crystal & case & theory & remark & result \\
\hline
a free-standing (110) film of 8 cation layers cut from monoclinic (P21/c) HfO2 & with 1 × (O replaced by NH) on each face per 38 Å² cell & r2SCAN+rVV10 & not checked against measurements & distance between cation planes 1 and 2, counting inward from the surface (average of top and bottom faces) 1.278 Å; distance between cation planes 2 and 3, counting inward from the surface (average of top and bottom faces) 2.239 Å; distance between cation planes 3 and 4, counting inward from the surface (average of top and bottom faces) 1.435 Å; distance between cation planes 4 and 5, counting inward from the surface (average of top and bottom faces) 2.156 Å \\
freestanding Hf$_{0.5}$Zr$_{0.5}$O$_2$ membrane with (100) faces and 8 cation layers, derived from the polar oIII polymorph (Pca2_1) & clean slab, polar axis along c, alternating Hf/Zr layers, in-plane lattice constants optimized, areas and face polarity labels taken from the as-cut slab & r2SCAN+rVV10 & not checked against measurements; the film left that phase as it relaxed, and what it became depends on the search & vertical distance from cation layer 1 to cation layer 2, counted from the surface with positive bound charge 2.462 Å; vertical distance from cation layer 2 to cation layer 3, counted from the surface with positive bound charge 2.733 Å; vertical distance from cation layer 3 to cation layer 4, counted from the surface with positive bound charge 2.446 Å; vertical distance from cation layer 4 to cation layer 5, counted from the surface with positive bound charge 2.724 Å; vertical distance from cation layer 5 to cation layer 6, counted from the surface with positive bound charge 2.447 Å; vertical distance from cation layer 6 to cation layer 7, counted from the surface with positive bound charge 2.733 Å \\
unsupported 8-cation-layer ZrO$_2$ (110) slab cleaved from the monoclinic P21/c phase & NH substituted for O on both faces, 3 per face per 39 Å² cell & r2SCAN+rVV10 & not checked against measurements & distance between cation planes 1 and 2, counting inward from the surface (average of top and bottom faces) 1.369 Å; distance between cation planes 2 and 3, counting inward from the surface (average of top and bottom faces) 2.162 Å; distance between cation planes 3 and 4, counting inward from the surface (average of top and bottom faces) 1.483 Å; distance between cation planes 4 and 5, counting inward from the surface (average of top and bottom faces) 2.151 Å \\
(100)-cut slab of θ-Al$_2$O$_3$ (C2/m) with 6 cationic layers and vacuum on both sides & Miller indices referred to a 11.8 × 2.9 × 5.6 Å cell, 2×1 surface cell, 3 H$_2$O adsorbed per 33 Å² cell on each surface & r2SCAN+rVV10 & not checked against measurements & distance between cation planes 1 and 2, counting inward from the surface (average of top and bottom faces) 2.843 Å; distance between cation planes 2 and 3, counting inward from the surface (average of top and bottom faces) 2.864 Å; distance between cation planes 3 and 4, counting inward from the surface (average of top and bottom faces) 2.842 Å \\